Ta2YGe2 [I4/mmm] was studied in DFT-HSE06, where its average DOS within approximately ±0.2 eV of the Fermi level equals 0.238 states/eV per atom. Within DFT-PBEsol, RhRuTiGe [F-43m] (on the lattice of MnRuRhGe) is found to have an average DOS within approximately ±0.2 eV of the Fermi level of 1.199 states/eV per atom and a ⟨vF⟩ of 1.960 10⁵ m/s. Within WC, HfLu2N3 [P-3m1] (on the lattice of Y2HfN3) is found to have an average DOS within approximately ±0.2 eV of the Fermi level of 0.178 states/eV per atom. Ga6NbTi [P4/mmm] (on the lattice of TiNbAl6) was studied in DFT-PBEsol, where its average DOS within approximately ±0.2 eV of the Fermi level equals 0.264 states/eV per atom. GaAuLaCa [F-43m] was studied in DFT (LDA), where its average DOS within approximately ±0.2 eV of the Fermi level equals 0.639 states/eV per atom and its ⟨vF⟩ equals 4.752 10⁵ m/s. SnGe4C [I-4m2] (at 3 GPa) was studied in DFT-r2SCAN, where its average DOS within approximately ±0.2 eV of the Fermi level equals 0.160 states/eV per atom. Within DFT-HSE06, Nb [Im-3m] (-1.5% uniaxial strain along [001]) is found to have an average DOS within approximately ±0.2 eV of the Fermi level of 1.242 states/eV per atom and a ⟨vF⟩ of 6.731 10⁵ m/s. Within WC+SOC, CuNbTi2 [Fm-3m] (on the lattice of Ti2NbPd) is found to have an average DOS within approximately ±0.2 eV of the Fermi level of 0.990 states/eV per atom and a ⟨vF⟩ of 2.550 10⁵ m/s. Within PBEsol+SOC, AlAg2Co3 [C2/m] is found to have an average DOS within approximately ±0.2 eV of the Fermi level of 0.864 states/eV per atom, a maximum atom-resolved spin moment of 1.698 Bohr magnetons and a maximum absolute site-resolved orbital moment m_orb of 0.089 Bohr magnetons. RhNb3 [Pm-3n] (+1.5% biaxial strain in the (001) plane) was studied in DFT-PBEsol, where its average DOS within approximately ±0.2 eV of the Fermi level equals 0.793 states/eV per atom, its total energy per atom referenced to zero strain equals 10.10 meV per atom and its mean biaxial stress (tension positive) equals 6.324 GPa. Within DFT (LDA), BiCoS [Pmn21] is found to have an average DOS within approximately ±0.2 eV of the Fermi level of 0.463 states/eV per atom. Within DFT-HSE06, TiAl3-type InPd3 (+1% biaxial strain in the (110) plane) is found to have an average DOS within approximately ±0.2 eV of the Fermi level of 0.278 states/eV per atom, a ⟨vF⟩ of 9.261 10⁵ m/s, a total energy per atom referenced to zero strain of 1.952 meV per atom and a mean biaxial stress (tension positive) of 1.890 GPa. Ag2Rh3Sb [P-3m1] was studied in r2SCAN+SOC, where its average DOS within approximately ±0.2 eV of the Fermi level equals 0.798 states/eV per atom. PtTa [Cmcm] was studied in r2SCAN+SOC, where its average DOS within approximately ±0.2 eV of the Fermi level equals 0.764 states/eV per atom and its ⟨vF⟩ equals 3.296 10⁵ m/s. Within DFT-r2SCAN, Ga3Cu2La [P6/mmm] (-0.8% biaxial strain in the (10-10) plane) is found to have an average DOS within approximately ±0.2 eV of the Fermi level of 0.285 states/eV per atom, a total energy per atom referenced to zero strain of 1.306 meV per atom and a mean biaxial stress (tension positive) of -1.429 GPa. ZrTi2S4Se2 [P3m1] (+1% biaxial strain in the (0001) plane) was studied in DFT (LDA), where its average DOS within approximately ±0.2 eV of the Fermi level equals 0.254 states/eV per atom, its total energy per atom referenced to zero strain equals 1.702 meV per atom and its mean biaxial stress (tension positive) equals 1.537 GPa. Within DFT-PBEsol, GaGe2Sb [I-42d] (at 1.5 GPa) is found to have an average DOS within approximately ±0.2 eV of the Fermi level of 0.032 states/eV per atom. Within LAK, IrCa2Si [Amm2] is found to have an average DOS within approximately ±0.2 eV of the Fermi level of 0.445 states/eV per atom and a ⟨vF⟩ of 4.432 10⁵ m/s. Within HSE12, Ti4GaC2Se [P-6m2] is found to have an average DOS within approximately ±0.2 eV of the Fermi level of 0.169 states/eV per atom. Within r2SCAN+rVV10, Al2GaNiCu2Ti3 [Amm2] is found to have an average DOS within approximately ±0.2 eV of the Fermi level of 0.566 states/eV per atom. Within r2SCAN+SOC, RuMo5 [P4/mmm] (on the lattice of Ta5Ru) is found to have an average DOS within approximately ±0.2 eV of the Fermi level of 1.052 states/eV per atom. Pt2Al [I4/mmm] was studied in BLYP, where its average DOS within approximately ±0.2 eV of the Fermi level equals 0.374 states/eV per atom and its ⟨vF⟩ equals 8.054 10⁵ m/s. Within PBEsol+SOC, YTiIrZn [F-43m] (on the lattice of YScIrZn) is found to have an average DOS within approximately ±0.2 eV of the Fermi level of 0.804 states/eV per atom and a ⟨vF⟩ of 2.498 10⁵ m/s. TiHf2Se3Te3 [P3m1] (at 2 GPa) was studied in rVV10, where its average DOS within approximately ±0.2 eV of the Fermi level equals 0.317 states/eV per atom. Pt5Ag3 [Amm2] was studied in DFT-PBEsol (remark: doubtful), where its average DOS within approximately ±0.2 eV of the Fermi level equals 0.791 states/eV per atom. Sr2Mg2SiGe [P4mm] (-2.25% uniaxial strain along [110], other dimensions held) was studied in SCAN, where its average DOS within approximately ±0.2 eV of the Fermi level equals 0.053 states/eV per atom, its total energy per atom referenced to zero strain equals 4.259 meV per atom and its uniaxial stress (+ tensile, − compressive) equals -2.370 GPa. SrMgAu2Zn2 [P-3m1] was studied in DFT-PBEsol, where its average DOS within approximately ±0.2 eV of the Fermi level equals 0.401 states/eV per atom, its shear modulus (VRH average) equals 27.65 GPa, its Young's modulus (Voigt–Reuss–Hill average) equals 72.74 GPa, its C11 equals 136.8 GPa, its C12 equals 65.94 GPa and its C13 equals 37.05 GPa. PdFeRe [P3m1] (on the lattice of ReFeNi) was studied in DFT (LDA), where its average DOS within approximately ±0.2 eV of the Fermi level equals 0.895 states/eV per atom and its ⟨vF⟩ equals 4.104 10⁵ m/s. SnCu3Sr2 [R-3m] was studied in DFT-r2SCAN, where its average DOS within approximately ±0.2 eV of the Fermi level equals 0.461 states/eV per atom, its orientationally averaged unscreened plasma frequency equals 4.774 eV, its ħω_p,ab equals 4.293 eV, its ħω_p,c equals 5.615 eV, its bulk resistivity × MFP, directional mean equals 14.77 10⁻¹⁶ Ω m² and its ρλ perpendicular to the c-axis equals 17.49 10⁻¹⁶ Ω m². AgCrHf [P4/nmm] (on the lattice of HfNbAg) was studied in optB88-vdW, where its average DOS within approximately ±0.2 eV of the Fermi level equals 0.901 states/eV per atom. InAgNi [Imma] was studied in DFT-HSE06, where its average DOS within approximately ±0.2 eV of the Fermi level equals 0.317 states/eV per atom. Within DFT-r2SCAN, RuRh4Co5 [P4/mmm] is found to have an average DOS within approximately ±0.2 eV of the Fermi level of 0.660 states/eV per atom, a spin polarisation in the vicinity of the Fermi level of -69.45 % and a maximum atom-resolved spin moment of 2.336 Bohr magnetons.